Computed values

r2SCAN meta-GGA run on Ba6PtCu (space group Amm2) finished: mass per unit volume = 4.79 g cm⁻³, decomposition energy (negative if stable) = 78 meV/atom, cohesion energy = 2.95 eV atom⁻¹, DOS at E_F = 0.95 per eV per atom
r2SCAN meta-GGA run on LaCoNiAs2 (space group P4/nmm) finished: ΔH_f = -0.83 eV atom⁻¹
HSE06 hybrid DFT run on Cs2Ti2O5 (space group C2/m) finished: calculated smallest direct gap = 5.17 eV, calculated band gap with SOC = 5.17 eV
r2SCAN meta-GGA run on TbPdCu4 (space group F-43m) finished: mass per unit volume = 10.04 g cm⁻³, decomposition energy (negative if stable) = -19 meV/atom, DOS at E_F = 0.62 per eV per atom
r2SCAN, from the optical spectrum run on Y3Cu2Ga9 (space group Immm) finished: free-carrier plasma energy = 4.26 eV
Boltzmann equation in r2SCAN run on CdIn2GeN4 (space group I-42m) finished: relative coherence contribution to the lattice thermal conductivity at 300 K (BTE, r2SCAN) = 0.33 %, ratio of maximum to minimum directional lattice thermal conductivity at 300 K from the Boltzmann transport equation with the r2SCAN functional = 1.12, worst-direction phonon thermal conductivity k_ph at 300 K (Boltzmann transport, r2SCAN) = 33.22 W m-1 K-1, average phonon broadening relative to mode frequency at 300 K from the BTE with the r2SCAN functional = 0.54 %, average lattice thermal conductivity at 300 K from the Boltzmann transport equation with r2SCAN = 35.93 W m-1 K-1
an index that was given by hand run on CuMn2O5 (space group C2/c), gap: HSE06, wavelength: 193, period: 100, width: 30, height: 150 (remark: with an index that was given by hand) finished: wire-grid polarisation extinction ratio for 193 nm light = 37.3 dB, transmittance of the wire-grid polariser at a wavelength of 193 nm = 27 %, refractive index n of the film at 193 nm = 2.19, k (film, λ = 193 nm) = 1.34
HSE06 hybrid DFT run on BeZnGe2As4 (space group I-4) finished: calculated smallest direct gap = 1.59 eV, calculated band gap with SOC = 1.19 eV
OFR2 run on Hf3TaFe4 (space group P4/mmm) finished: net magnetization = 0.00 μB/atom
r2SCAN+rVV10, from the Fermi surface run on K5Bi2Sb2 (space group C2/m) finished: average Drude plasma frequency = 1.19 eV
r2SCAN+rVV10 run on Y3GaO6 (space group Cmc21) finished: net magnetization = 0.00 μB/atom
the Boltzmann equation for a metal (r2SCAN, scaled by Ziman's formula, with PBEsol's spin-orbit correction) run on ScPtCu2 (space group I4/mmm), spin-orbit: if heavy finished: Ziman resistivity ρ_e-ph at T = 77 K (r²SCAN plus SOC correction, if any) = 1.81 μΩ cm
r2SCAN+rVV10, from the optical spectrum run on Hf3Si2 (space group P4/mbm) finished: free-carrier plasma energy = 3.64 eV
HSE06 with spin-orbit coupling run on AgZnGaTe3 (space group C2221) finished: E_g,dir − E_g (HSE06+SOC) = 0.00 eV, HSE06 band gap reduction due to spin-orbit coupling = 0.26 eV
r2SCAN+U run on Mg2Ni3O8(0001) surface (space group R-3m), non-spin-polarized (remark: may be polar) finished: surface energy per unit area = 1.73 J/m²
r2SCAN+rVV10 run on La2Ni2Zn (space group Immm) finished: ΔH_f = -0.31 eV atom⁻¹